Computed values

Crystal; Symmetry; Case; Theory; Remark; Result
NbRhPt3 (001) surface; Cmcm, #63; 5.8 Å film; r²SCAN; -; WF 4.9 eV
La3Ir2PtSn3; P31m, #157; Sn-site Bi, 1 in 9; r²SCAN+SOC; doubtful: it includes the strain energy of another functional's geometry; ΔE_sub 0.5 eV
LaAg2Sn; P6_3/mmc, #194; -; GGA-PBEsol; -; density of states within about 0.4 eV of the Fermi energy 0.613 states/eV per atom
Ru2Ni3PtAl6; P4/mmm, #123; Al-site Ge (site 1 of 3), 8.33% Ge; GGA-PBEsol; -; density of states within about 0.4 eV of the Fermi energy 0.439 states/eV per atom
Ta2W2MoSi10; Fmm2, #42; neutral W vacancy (site 1 of 2), 45-atom cell; r²SCAN; -; density of states within about 0.4 eV of the Fermi energy 0.251 states/eV per atom
chromium thiophosphate; C2/m, #12; 2D sheet, 2 layers; rev-vdW-DF2; -; maximum atom-resolved spin moment 2.777 μ_B
TiTa2W2Mo4; C2/m; (100) surface, 19.2 Å film; r²SCAN; -; theoretical E_gap 0.0 eV
V2CdBr6; C2/m, #12; 2D sheet, 2 layers; r²SCAN+D3(BJ); not the ground state; cleaving energy 0.2 J m-2